exchange reaction Al(CH<sub>3</sub>)<sub>2</sub>Cl(g) + Zn(C<sub>2</sub>H<sub>5</sub>)<sub>2</sub>(g) → Al(C<sub>2</sub>H<sub>5</sub>)(CH<sub>3</sub>)<sub>2</sub>(g) + Zn(C<sub>2</sub>H<sub>5</sub>)Cl(g)
functional: ωB97X-D3(BJ)
Al-C distance (new bond in the first product): 1.96 Å
Al-C Mayer bond order (new bond in the first product): 1.01
Hirshfeld charge on the Al in the first product: 0.58 e
Zn-Cl distance (new bond in the second product): 2.11 Å
Zn-Cl Mayer bond order (new bond in the second product): 1.02
Hirshfeld charge on the Zn in the second product: 0.50 e

reaction ZrI4* + H* → ZrI3* + HI* on Si-terminated ZrSi2(021) (axes c < a < b)
functional: optB88-vdW//rev-vdW-DF2
remark: the same calculation in rev-vdW-DF2 missed its lab check; the saddle is mainly another motion than the bond's breaking
activation barrier from the separately adsorbed reactants: 1.88 eV

N occupying the oxygen site in amorphous 1:4:1 In-Ga-Zn oxide, at an O site originally bonded to Ga at 1.85 Å, Ga at 1.91 Å, Ga at 2.01 Å
functional: r²SCAN
remark: a learned potential made the glass; not checked against measurements, and a related check on crystals missed; a single hole may be bound too weakly; one site in one model
transition level below conduction band (+1/0): 0.36 eV
transition level below conduction band (0/-1): 0.54 eV
transition level above valence band (+1/0): 1.19 eV
transition level above valence band (0/-1): 1.01 eV

equilibrium in water between reactants [NbOF<sub>2</sub>(OH)<sub>2</sub>(H<sub>2</sub>O)]⁻ + HF and products [NbOF<sub>3</sub>(OH)(H<sub>2</sub>O)]⁻ + H<sub>2</sub>O
functional: r²SCAN-D4/SMD//B3LYP-D4 with no outer waters
remark: not checked against measurements, and ωB97M-V/SMD's mean absolute error on binding constants is 8.1 log units
log10 of the equilibrium constant at 25 °C: 11.2